Calculated properties

compound & symmetry & theory & remark & magnetic moment per atom [μB/atom] \\
\hline
K$_2$Hf$_2$S$_5$ & No. 15 & r2SCAN+rVV10 & - & 0.00 \\
padmaite (BiPdSe) & - & r2SCAN+rVV10 & - & 0.00 \\
TiV$_3$ & No. 225 & r2SCAN meta-GGA & the magnetic order is undecided & 0.24 \\
Pt$_7$Ga & No. 225 & r2SCAN meta-GGA & - & 0.00 \\
Ti$_2$ReHg & No. 225 & r2SCAN+rVV10 & - & 0.00 \\
Lu$_2$MgS$_4$ & No. 62 & HSE06 hybrid DFT & - & 0.00 \\
Heusler Co$_2$VSi & - & r2SCAN meta-GGA & - & 0.75 \\
Sr$_4$MnTi$_3$O$_{12}$ & No. 229 & r2SCAN+U & - & 0.00 \\
Sm$_5$Ru$_2$ & No. 15 & r2SCAN meta-GGA & 4f moments left out & 0.00 \\
CdAlSbS & No. 160 & HSE06+D3 & - & 0.00 \\
Ag$_2$GeS$_3$ & No. 14 & r2SCAN meta-GGA & - & 0.00 \\
CsMgSbTe$_3$ & No. 36 & r2SCAN+rVV10 & - & 0.00 \\
Pb$_4$ZrTi$_3$O$_{12}$ & No. 107 & r2SCANh & - & 0.00 \\
Ca$_4$YO(BO$_3$)$_3$ & No. 8 & r2SCAN meta-GGA & - & 0.00 \\
LiNb$_2$O$_5$ & No. 2 & r2SCANh & the magnetic order is undecided & 0.12 \\
CdSc$_2$S$_4$ & No. 227 & r2SCAN meta-GGA & - & 0.00 \\